First-principles data

* CuGaMg2S4 in I-4: PBEsol elastic modulus C33 88.18 GPa, elastic modulus C44 36.22 GPa, Poisson's ratio (Voigt–Reuss–Hill average) 0.344, speed of sound (longitudinal, polycrystalline) 5.718 km/s, vt (polycrystal) 2.790 km/s, ΘD (elastic) 341.9 K
* AsGaIn2N2 in P3m1: PBEsol elastic modulus C33 187.5 GPa, elastic modulus C44 25.30 GPa, Poisson's ratio (Voigt–Reuss–Hill average) 0.342, Vickers hardness HV from an empirical formula 5.001 GPa, speed of sound (longitudinal, polycrystalline) 4.664 km/s, vt (polycrystal) 2.284 km/s
* AlGaS5 in I-4: PBEsol elastic modulus C33 124.8 GPa, elastic modulus C44 20.38 GPa, Poisson's ratio (Voigt–Reuss–Hill average) 0.147, speed of sound (longitudinal, polycrystalline) 4.720 km/s, vt (polycrystal) 3.037 km/s, ΘD (elastic) 365.4 K
* CMoNTi in P4mm: PBEsol elastic modulus C33 613.4 GPa, elastic modulus C44 132.5 GPa, Poisson's ratio (Voigt–Reuss–Hill average) 0.278, speed of sound (longitudinal, polycrystalline) 8.652 km/s, vt (polycrystal) 4.794 km/s, ΘD (elastic) 743.3 K
* AcCsF4 in P4/mmm: PBEsol+SOC elastic modulus C33 78.23 GPa, elastic modulus C44 18.00 GPa, Poisson's ratio (Voigt–Reuss–Hill average) 0.301, speed of sound (longitudinal, polycrystalline) 3.739 km/s, vt (polycrystal) 1.993 km/s, ΘD (elastic) 242.1 K
* SnB2O3Br2 in P31m: rVV10 elastic modulus C33 29.46 GPa, elastic modulus C44 9.81 GPa, Poisson's ratio (Voigt–Reuss–Hill average) 0.287, speed of sound (longitudinal, polycrystalline) 4.312 km/s, vt (polycrystal) 2.358 km/s, ΘD (elastic) 305.0 K
* CoPtTaZn in I-4m2: HSE06 elastic modulus C33 384.9 GPa, elastic modulus C44 117.9 GPa, Poisson's ratio (Voigt–Reuss–Hill average) 0.314
* CoNbSi2 in P4/nmm: PBEsol elastic modulus C33 278.0 GPa, elastic modulus C44 150.3 GPa, Poisson's ratio (Voigt–Reuss–Hill average) 0.230, speed of sound (longitudinal, polycrystalline) 7.455 km/s, vt (polycrystal) 4.417 km/s, ΘD (elastic) 612.8 K
* AsLa3O6 in R-3: PBEsol elastic modulus C33 132.9 GPa, elastic modulus C44 36.10 GPa, maximum zone-centre vibrational frequency of the computational cell 486.3 cm-1, Poisson's ratio (Voigt–Reuss–Hill average) 0.358, speed of sound (longitudinal, polycrystalline) 5.408 km/s, vt (polycrystal) 2.545 km/s
* Cu2Ga3La in P6/mmm: PBEsol elastic modulus C33 191.5 GPa, elastic modulus C44 66.78 GPa, intraband plasma frequency ωp (isotropic average) 5.081 eV, intraband plasma energy for polarisation parallel to the basal plane 5.178 eV, Drude plasma frequency for light polarized along c 4.881 eV, product of resistivity and electron mean free path, averaged over directions 14.33 10⁻¹⁶ Ω m²
* BaLaO in P4/nmm: HSE06 elastic modulus C33 34.80 GPa, elastic modulus C44 3.71 GPa, Poisson's ratio (Voigt–Reuss–Hill average) 0.293, speed of sound (longitudinal, polycrystalline) 2.980 km/s, vt (polycrystal) 1.614 km/s, ΘD (elastic) 156.4 K
* PtS3SnTe in P3m1: HSE06+D3(BJ) elastic modulus C33 35.10 GPa, elastic modulus C44 22.27 GPa, Poisson's ratio (Voigt–Reuss–Hill average) 0.257
* CsS2Sc in P63/mmc: PBEsol elastic modulus C33 110.6 GPa, elastic modulus C44 29.65 GPa, Poisson's ratio (Voigt–Reuss–Hill average) 0.248, speed of sound (longitudinal, polycrystalline) 4.762 km/s, vt (polycrystal) 2.756 km/s, ΘD (elastic) 312.3 K
* La2N2Zn in I4/mmm: PBEsol elastic modulus C33 188.4 GPa, elastic modulus C44 64.62 GPa, intraband plasma frequency ωp (isotropic average) 4.556 eV, intraband plasma energy for polarisation parallel to the basal plane 3.774 eV, Drude plasma frequency for light polarized along c 5.812 eV, product of resistivity and electron mean free path, averaged over directions 15.12 10⁻¹⁶ Ω m²
* CuO2P2Y2Zn in P-4m2: PBEsol elastic modulus C33 103.8 GPa, elastic modulus C44 35.23 GPa, Poisson's ratio (Voigt–Reuss–Hill average) 0.292, speed of sound (longitudinal, polycrystalline) 5.267 km/s, vt (polycrystal) 2.854 km/s, ΘD (elastic) 381.5 K
* Li2Na2P2Sr in R-3m: SG4 elastic modulus C33 57.44 GPa, elastic modulus C44 27.58 GPa, Poisson's ratio (Voigt–Reuss–Hill average) 0.184, speed of sound (longitudinal, polycrystalline) 5.604 km/s, vt (polycrystal) 3.486 km/s, ΘD (elastic) 418.1 K
* GeHInSr in P3m1: PBEsol elastic modulus C33 52.69 GPa, elastic modulus C44 33.93 GPa, Poisson's ratio (Voigt–Reuss–Hill average) 0.205, speed of sound (longitudinal, polycrystalline) 4.059 km/s, vt (polycrystal) 2.473 km/s, ΘD (elastic) 294.3 K
* Al7La2Mg in P-4m2: PBEsol elastic modulus C33 107.2 GPa, elastic modulus C44 35.00 GPa, Poisson's ratio (Voigt–Reuss–Hill average) 0.303, speed of sound (longitudinal, polycrystalline) 5.385 km/s, vt (polycrystal) 2.862 km/s, ΘD (elastic) 343.2 K
* PdTa8 in I4/mmm: PBEsol elastic modulus C33 290.5 GPa, elastic modulus C44 83.48 GPa, Poisson's ratio (Voigt–Reuss–Hill average) 0.339, speed of sound (longitudinal, polycrystalline) 4.352 km/s, vt (polycrystal) 2.149 km/s, ΘD (elastic) 277.7 K
* Br6Cu2Ti in R-3: rVV10 elastic modulus C33 33.58 GPa, elastic modulus C44 5.53 GPa, Poisson's ratio (Voigt–Reuss–Hill average) 0.320
* C5Mo2NbW2 in P3m1: PBEsol elastic modulus C33 886.2 GPa, elastic modulus C44 237.8 GPa, Poisson's ratio (Voigt–Reuss–Hill average) 0.236, speed of sound (longitudinal, polycrystalline) 7.725 km/s, vt (polycrystal) 4.539 km/s, ΘD (elastic) 685.6 K
* CN3NbTi3 in R3m: PBEsol elastic modulus C33 524.0 GPa, elastic modulus C44 221.9 GPa, Poisson's ratio (Voigt–Reuss–Hill average) 0.229, speed of sound (longitudinal, polycrystalline) 9.552 km/s, vt (polycrystal) 5.667 km/s, ΘD (elastic) 874.4 K
* Ag3CaZn2 in P6/mmm: PBEsol elastic modulus C33 133.6 GPa, elastic modulus C44 37.08 GPa, intraband plasma frequency ωp (isotropic average) 6.617 eV, intraband plasma energy for polarisation parallel to the basal plane 5.667 eV, Drude plasma frequency for light polarized along c 8.194 eV, product of resistivity and electron mean free path, averaged over directions 11.49 10⁻¹⁶ Ω m²
* NiSiY in P4/nmm: HSE06 elastic modulus C33 148.6 GPa, elastic modulus C44 51.15 GPa, Poisson's ratio (Voigt–Reuss–Hill average) 0.275, speed of sound (longitudinal, polycrystalline) 5.644 km/s, vt (polycrystal) 3.143 km/s, ΘD (elastic) 400.0 K